Calculations on BH3 adsorbed on α-cristobalite SiO2(101) with 2.4 OSiMe3 and 2.4 OH per nm² (coverage 0.61 per nm², intact) with ωB97M-V//r2SCAN+rVV10 (remark: not checked against measurements; distant slab atoms move, so it may depend on the cell's size; one of several forms of this termination; counts from the monomer, though the vapour can be largely dimers; at best metastable, as a reacted form is lower in r2SCAN+rVV10) yield an adsorption energy (negative if bound) of -0.79 eV.
Calculations on HNEtMe adsorbed on Si(100)-(2×1), with one H on each dimer atom (coverage 0.85 per nm², intact) with ωB97M-V//r2SCAN+rVV10 (remark: not checked against measurements) yield an adsorption energy (negative if bound) of -0.39 eV.
With RPA@PBEsol//r2SCAN+rVV10, we obtain for TiCl4 on hydroxyl-covered monoclinic HfO2 (-111) with μ1-OH, bridging OH and H2O densities of 2.3, 2.3 and 2.3 nm⁻², respectively (undissociated, 0.76 molecules/nm²) (remark: not checked against measurements; partly dissociated, with a bond stretched by over 18%; a bond of the surface opens) an adsorption energy (negative if bound) of -2.02 eV.
With RPA@PBEsol//r2SCAN+rVV10, we obtain for atomic N adsorbed on Mo(110), with half a layer of O in threefold hollows (2×1) (areal density of adsorbates: 0.89 nm⁻²) (remark: not checked against measurements) an adsorption energy (negative if bound) of -5.66 eV.
With rev-vdW-DF2//r2SCAN+rVV10, we obtain for the MoOCl4/α-Al2O3(0001) adsorption system, fluorinated surface with 15.3 bridging fluorine atoms/nm² (undissociated, 0.73 molecules/nm²) (remark: not checked against measurements) an adsorption energy (negative if bound) of -0.38 eV.
Calculations on Mo(NMe2)4 adsorbed on Ru(0001), with a full layer of H in fcc hollows (undissociated, 0.99 molecules/nm²) with vdW-DF2 (remark: not checked against measurements; at best metastable, as a reacted form is lower in r2SCAN+rVV10) yield an adsorption energy (negative if bound) of -1.21 eV.